Calculated properties

## gaseous NMe2⁺, rearranged, cation of: dimethylaminyl radical
ωB97M-V//ωB97X-D3(BJ) results
ground state multiplicity M: 1

## gaseous Mo(OOH)I3
ωB97M-V//ωB97X-D3(BJ) results
multiplicity of the most stable spin state: 3

## gaseous Pd(OH)(dmap), name: (1-dimethylamino-2-propoxo)(hydroxo)palladium
ωB97M-V//ωB97X-D3(BJ) results
ground state multiplicity M: 1

## gaseous CoH(iPr-amd)⁻, anion of: (N,N'-diisopropylacetamidinato)hydridocobalt
ωB97M-V//ωB97X-D3(BJ) results
ground state multiplicity M: 3